Within r2SCAN+rVV10, gallium-germanium-tellurium-selenium glass (20 at.% Ga, 34 at.% Ge, 30 at.% Te and 16 at.% Se) (remark: a learned potential made the glass; this method failed its lab check; its conductivities tend to be low) is found to have a harmonic (Allen-Feldman) thermal conductivity at 600 K of 0.190 W/(m K).
Ti-La-Hf-O glass (cation ratio Ti:La:Hf = 37:36:27) was studied in r2SCAN+rVV10 (remark: a learned potential made the glass; this method failed its lab check; its conductivities tend to be low), where its harmonic (Allen-Feldman) thermal conductivity at 100 K equals 0.385 W/(m K), its harmonic (Allen-Feldman) thermal conductivity at 150 K equals 0.535 W/(m K), its harmonic (Allen-Feldman) thermal conductivity at 200 K equals 0.647 W/(m K), its harmonic (Allen-Feldman) thermal conductivity at 250 K equals 0.727 W/(m K), its harmonic (Allen-Feldman) thermal conductivity at 400 K equals 0.857 W/(m K) and its harmonic (Allen-Feldman) thermal conductivity at 500 K equals 0.898 W/(m K).
phosphorus-tellurium-selenium glass (10 at.% P, 64 at.% Te and 26 at.% Se) was studied in r2SCAN+rVV10 (remark: a learned potential made the glass; this method failed its lab check; its conductivities tend to be low), where its harmonic (Allen-Feldman) thermal conductivity at 100 K equals 0.128 W/(m K), its harmonic (Allen-Feldman) thermal conductivity at 150 K equals 0.132 W/(m K), its harmonic (Allen-Feldman) thermal conductivity at 200 K equals 0.134 W/(m K), its harmonic (Allen-Feldman) thermal conductivity at 250 K equals 0.135 W/(m K), its harmonic (Allen-Feldman) thermal conductivity at 400 K equals 0.136 W/(m K) and its harmonic (Allen-Feldman) thermal conductivity at 500 K equals 0.136 W/(m K).
Within r2SCAN+rVV10, amorphous Ti54Nb26Bi20 oxide (remark: a learned potential made the glass; this method failed its lab check; its conductivities tend to be low) is found to have a harmonic (Allen-Feldman) thermal conductivity at 100 K of 0.397 W/(m K), a harmonic (Allen-Feldman) thermal conductivity at 150 K of 0.573 W/(m K), a harmonic (Allen-Feldman) thermal conductivity at 200 K of 0.702 W/(m K), a harmonic (Allen-Feldman) thermal conductivity at 250 K of 0.796 W/(m K), a harmonic (Allen-Feldman) thermal conductivity at 400 K of 0.951 W/(m K) and a harmonic (Allen-Feldman) thermal conductivity at 500 K of 1.00 W/(m K).
Within r2SCAN+rVV10, Hf29.6Zr4.4O62N4 glass (remark: a learned potential made the glass; this method failed its lab check; its conductivities tend to be low) is found to have a harmonic (Allen-Feldman) thermal conductivity at 100 K of 0.406 W/(m K), a harmonic (Allen-Feldman) thermal conductivity at 150 K of 0.562 W/(m K), a harmonic (Allen-Feldman) thermal conductivity at 200 K of 0.683 W/(m K), a harmonic (Allen-Feldman) thermal conductivity at 250 K of 0.772 W/(m K), a harmonic (Allen-Feldman) thermal conductivity at 400 K of 0.917 W/(m K) and a harmonic (Allen-Feldman) thermal conductivity at 500 K of 0.962 W/(m K).
Al-B-Mg-O glass (cation ratio Al:B:Mg = 41:37:22) was studied in r2SCAN+rVV10 (remark: a learned potential made the glass; this method failed its lab check; its conductivities tend to be low), where its harmonic (Allen-Feldman) thermal conductivity at 100 K equals 0.476 W/(m K), its harmonic (Allen-Feldman) thermal conductivity at 150 K equals 0.699 W/(m K), its harmonic (Allen-Feldman) thermal conductivity at 200 K equals 0.859 W/(m K), its harmonic (Allen-Feldman) thermal conductivity at 250 K equals 0.972 W/(m K), its harmonic (Allen-Feldman) thermal conductivity at 400 K equals 1.16 W/(m K) and its harmonic (Allen-Feldman) thermal conductivity at 500 K equals 1.22 W/(m K).
Zn-Ge-In-O glass (cation ratio Zn:Ge:In = 56:24:20) was studied in r2SCAN+rVV10 (remark: a learned potential made the glass; this method failed its lab check; its conductivities tend to be low), where its harmonic (Allen-Feldman) thermal conductivity at 100 K equals 0.418 W/(m K), its harmonic (Allen-Feldman) thermal conductivity at 150 K equals 0.533 W/(m K), its harmonic (Allen-Feldman) thermal conductivity at 200 K equals 0.606 W/(m K), its harmonic (Allen-Feldman) thermal conductivity at 250 K equals 0.656 W/(m K), its harmonic (Allen-Feldman) thermal conductivity at 400 K equals 0.732 W/(m K) and its harmonic (Allen-Feldman) thermal conductivity at 500 K equals 0.755 W/(m K).
amorphous Ta50Bi45Ge5 oxide was studied in r2SCAN+rVV10 (remark: a learned potential made the glass; this method failed its lab check; its conductivities tend to be low), where its harmonic (Allen-Feldman) thermal conductivity at 100 K equals 0.300 W/(m K), its harmonic (Allen-Feldman) thermal conductivity at 150 K equals 0.399 W/(m K), its harmonic (Allen-Feldman) thermal conductivity at 200 K equals 0.473 W/(m K), its harmonic (Allen-Feldman) thermal conductivity at 250 K equals 0.527 W/(m K), its harmonic (Allen-Feldman) thermal conductivity at 400 K equals 0.616 W/(m K) and its harmonic (Allen-Feldman) thermal conductivity at 500 K equals 0.644 W/(m K).